Computed values

Calculations on W2Sn2S5Te3 (P3m1) (+1% biaxial strain in the (0001) plane) with rev-vdW-DF2 yield a D(E) averaged from about 0.4 eV below to about 0.4 eV above E_F of 0.262 states/eV per atom, a strain energy of 2.237 meV/atom and a half-trace of the in-plane stress tensor (compression negative) of 1.591 GPa.
Calculations on platinum cobalt silicide (PtCoSi) (F-43m) with SevenNet-l3i5 (machine-learned potential) yield a K_0 of 190 GPa.
Calculations on Zr4Cr2C3N3 (P4mm) (ferromagnetic configuration) with PBE yield an average volume per atom of 11.6 Å³ per atom.
With PBE, we obtain for tungsten chromium phosphide (WCrP4) (Cm) a formation energy of -0.39 eV atom⁻¹.